| formula | symmetry | theory | hole DOS effective mass [m0] | hole effective density of states (Nv) at 300 K [cm⁻³] | energy spacing of the two uppermost valence bands [eV] |
|---|---|---|---|---|---|
| AgNbS3 | P-1 | r2SCAN+rVV10 | 1.6 | 4.9e+19 | 0.41 |
| Pd$_2$S$_3$ | Cmcm | r2SCAN+rVV10 | 1.3 | 3.6e+19 | 0.53 |